First-principles data

TiSeS (R3m) | r²SCAN+rVV10 | electrons per atom (filled shells, Ti 3d) 2.6 | band centre from the Fermi level (filled shells, Ti 3d) -3.27 eV | electrons per atom (filled shells, Se 4p) 4.4 | band centre from the Fermi level (filled shells, Se 4p) -2.84 eV | electrons per atom (filled shells, S 3p) 4.6 | band centre from the Fermi level (filled shells, S 3p) -3.44 eV
cubic BaInO₆SbSr (No. 216) | DFT-r2SCAN | electrons per atom (filled shells, Sb 5s) 0.6 | band centre from the valence band top (filled shells, Sb 5s) -7.71 eV | electrons per atom (filled shells, Sb 5p) 1.1 | band centre from the valence band top (filled shells, Sb 5p) -4.36 eV | electrons per atom (filled shells, O 2p) 5.2 | band centre from the valence band top (filled shells, O 2p) -1.78 eV
Ti2NbC3 (Pnma) | DFT-r2SCAN | electrons per atom (filled shells, Ti 3d) 2.7 | electrons per atom (filled shells, Nb 4d) 3.9 | electrons per atom (filled shells, C 2p) 3.3 | band centre from the Fermi level (filled shells, C 2p) -3.77 eV
tetragonal Mg₃₀MnNiO₃₂ (No. 123) | r²SCAN+U | electrons per atom (filled shells, Ni 3d) 8.2 | band centre from the valence band top (filled shells, Ni 3d) -3.88 eV | electrons per atom (filled shells, Mn 3d) 5.2 | band centre from the valence band top (filled shells, Mn 3d) -2.47 eV | electrons per atom (filled shells, O 2p) 5.5 | band centre from the valence band top (filled shells, O 2p) -3.70 eV
monoclinic Br₈CeKPb₂ (No. 10) | r²SCAN+U | electrons per atom (filled shells, K 3p) 6.0 | band centre from the valence band top (filled shells, K 3p) -12.70 eV | electrons per atom (filled shells, Pb 6s) 2.0 | band centre from the valence band top (filled shells, Pb 6s) -7.10 eV | electrons per atom (filled shells, Pb 6p) 1.3 | electrons per atom (filled shells, Ce 5d) 1.6
orthorhombic In₂LaMg (No. 63) | DFT-r2SCAN | electrons per atom (filled shells, In 5p) 2.4 | band centre from the Fermi level (filled shells, In 5p) -2.21 eV
monoclinic Cu₂RhSe₄ (No. 10) | DFT-r2SCAN | electrons per atom (filled shells, Cu 3d) 9.7 | band centre from the Fermi level (filled shells, Cu 3d) -2.54 eV | electrons per atom (filled shells, Rh 4d) 8.0 | band centre from the Fermi level (filled shells, Rh 4d) -2.79 eV | electrons per atom (filled shells, Se 4p) 4.4 | band centre from the Fermi level (filled shells, Se 4p) -3.82 eV
rhombohedral AlRu₃Sc₄ (No. 166) | DFT-r2SCAN | electrons per atom (filled shells, Sc 3d) 1.8 | band centre from the Fermi level (filled shells, Sc 3d) -1.95 eV | electrons per atom (filled shells, Ru 4d) 7.5 | band centre from the Fermi level (filled shells, Ru 4d) -1.96 eV | electrons per atom (filled shells, Al 3p) 2.5 | band centre from the Fermi level (filled shells, Al 3p) -2.34 eV
La2Pt5B (I4mm) | DFT-r2SCAN | electrons per atom (filled shells, B 2p) 2.5 | band centre from the Fermi level (filled shells, B 2p) -4.42 eV
monoclinic C₁₉H₁₆AuClN₂ (No. 9) | r²SCAN+rVV10 | electrons per atom (filled shells, C 2p) 2.8 | band centre from the valence band top (filled shells, C 2p) -4.88 eV | electrons per atom (filled shells, Cl 3p) 5.6 | band centre from the valence band top (filled shells, Cl 3p) -1.98 eV
tetragonal InNbTa (No. 107) | DFT-r2SCAN | electrons per atom (filled shells, Ta 5d) 3.9 | band centre from the Fermi level (filled shells, Ta 5d) -1.68 eV | electrons per atom (filled shells, Nb 4d) 4.3 | band centre from the Fermi level (filled shells, Nb 4d) -1.68 eV | electrons per atom (filled shells, In 5s) 1.0 | band centre from the Fermi level (filled shells, In 5s) -6.24 eV
monoclinic Bi₂STe₂ (No. 11) | r²SCAN+rVV10 | electrons per atom (filled shells, Bi 6s) 2.0 | band centre from the valence band top (filled shells, Bi 6s) -10.65 eV | electrons per atom (filled shells, Bi 6p) 2.5 | electrons per atom (filled shells, Te 5s) 1.9 | band centre from the valence band top (filled shells, Te 5s) -10.50 eV | electrons per atom (filled shells, Te 5p) 4.4
tetragonal Nb₅Sn₂Ti (No. 115) | DFT-r2SCAN | electrons per atom (filled shells, Sn 5p) 2.9 | band centre from the Fermi level (filled shells, Sn 5p) -3.16 eV
trigonal AuBiTe (No. 156) | r²SCAN+rVV10 | electrons per atom (filled shells, Bi 6s) 1.9 | band centre from the Fermi level (filled shells, Bi 6s) -11.14 eV | electrons per atom (filled shells, Bi 6p) 3.0 | band centre from the Fermi level (filled shells, Bi 6p) -3.45 eV | electrons per atom (filled shells, Au 5d) 9.6 | band centre from the Fermi level (filled shells, Au 5d) -5.00 eV
Fe5(PO4)4 (P-1) | r²SCAN+U | electrons per atom (filled shells, Fe 3d) 5.9 | band centre from the valence band top (filled shells, Fe 3d) -4.75 eV | electrons per atom (filled shells, P 3p) 1.0 | band centre from the valence band top (filled shells, P 3p) -6.72 eV | electrons per atom (filled shells, O 2p) 5.1 | band centre from the valence band top (filled shells, O 2p) -4.58 eV
orthorhombic BaSrZn₁₀ (No. 47) | DFT-r2SCAN | electrons per atom (filled shells, Ba 5p) 6.0 | band centre from the Fermi level (filled shells, Ba 5p) -13.44 eV | electrons per atom (filled shells, Zn 3d) 10 | band centre from the Fermi level (filled shells, Zn 3d) -7.51 eV